At the DFT-r2SCAN level, InGa<sub>5</sub> in P4/mmm shows a real permittivity ε′ at 633 nm of -58 and an imaginary part of the dielectric constant at a wavelength of 633 nm of 18.
At the r2SCAN+rVV10 level, TaI2Cl2 in Immm shows an electron effective mass m* of 2.10 m0.
According to DFT-r2SCAN, Mg12RhCu6 in Im-3 has an interband ε<sub>2</sub> at 0.5 eV of 56, an interband ε<sub>2</sub> at 0.75 eV of 61, an interband ε<sub>2</sub> at 1 eV of 63, an interband ε<sub>2</sub> at 1.25 eV of 66, an interband ε<sub>2</sub> at 1.5 eV of 31 and an interband ε<sub>2</sub> at 2 eV of 15.
At the DFT-r2SCAN level, GaTiSbO<sub>6</sub> in P4<sub>2</sub>nm shows a Ga 4s orbital occupancy per atom of 0.5, an occupied Ga 4s band centre relative to the VBM of -6.28 eV, a Ga 4p orbital occupancy per atom of 0.7, an occupied Ga 4p band centre relative to the VBM of -4.22 eV, a Ti 3d orbital occupancy per atom of 1.9 and an occupied Ti 3d band centre relative to the VBM of -3.59 eV.
At the DFT-r2SCAN level, CuInS<sub>2</sub> in P3m1 shows a L* (CIELAB colour) of 60, a redness (a*) of -2, a b* of -1 and a chroma (C*<sub>ab</sub>) of 2.
At the r2SCAN+rVV10 level, C22H18CuEr2N2O18 in P-1 shows a stiffness matrix element C<sub>24</sub> of 2.6 GPa, a stiffness matrix element C<sub>25</sub> of 4.1 GPa, a stiffness matrix element C<sub>26</sub> of 3.0 GPa, a stiffness matrix element C<sub>34</sub> of 2.5 GPa, a stiffness matrix element C<sub>35</sub> of 11.3 GPa and a stiffness matrix element C<sub>36</sub> of 3.1 GPa.
At the DFT-r2SCAN level, Ta<sub>3</sub>V<sub>3</sub>Ir<sub>2</sub> in R32 shows an interband ε<sub>2</sub> at 0.5 eV of 75, an interband ε<sub>2</sub> at 0.75 eV of 74, an interband ε<sub>2</sub> at 1 eV of 54, an interband ε<sub>2</sub> at 1.25 eV of 45, an interband ε<sub>2</sub> at 1.5 eV of 38 and an interband ε<sub>2</sub> at 2 eV of 41.
According to DFT-r2SCAN, CsH<sub>4</sub>F<sub>5</sub> in I4<sub>1</sub>/a has a mean Bader atomic volume of cesium of 36.1 Å3, a mean Bader atomic volume of hydrogen of 1.0 Å3 and a mean Bader atomic volume of fluorine of 19.0 Å3.
At the DFT-r2SCAN level, Ag<sub>5</sub>Zn<sub>4</sub> in I4/mmm shows an Ag 4d partial density of states at the Fermi level per eV per Ag atom of 0.035 and a Zn 3d partial density of states at the Fermi level per eV per Zn atom of 0.004.
At the DFT-r2SCAN level, FeRh<sub>2</sub>Pt<sub>5</sub> in Fmmm shows a magnetic moment per atom of 0.90 μB per atom.
According to DFT-r2SCAN, Pb<sub>2</sub>SnO<sub>4</sub> in P4<sub>2</sub>/mbc has an ab-plane hole mass of 2.2 m0 and a hole mass parallel to the c-axis of 1.7 m0.
At the DFT-r2SCAN level, Ba3Sr7 in Amm2 shows a N(E<sub>F</sub>) of 0.52 per eV per atom.
At the DFT-r2SCAN level, Ba<sub>2</sub>ScV<sub>3</sub>O<sub>11</sub> in P2<sub>1</sub>/c shows a m*<sub>DOS</sub> (electrons) of 9.2 m0, an effective density of states at the conduction band edge at 300 K of 7e+20 cm^-3, an E<sub>CB2</sub> − E<sub>CB1</sub> of 0.00 eV, a hole effective mass of 8.0 m0, a density of states effective mass of holes of 10 m0 and a N<sub>V</sub> (300 K) of 8.3e+20 cm^-3.
According to DFT-r2SCAN, Sc3Co8Zn in R3m has a V/N of 13.3 Å³ per atom.
At the r2SCAN+rVV10 level, (C2H6OS)(CH2Cl2) in P-1 shows an energy above the hull (EAH) of 179 meV/atom, an E<sub>coh</sub> of 3.67 eV per atom and a D<sub>calc</sub> of 1.58 g/cc.
According to DFT-r2SCAN, Fe<sub>6</sub>BC in Pmc2<sub>1</sub> has a B magnetic moment of -0.20 μB and a C magnetic moment of -0.17 μB.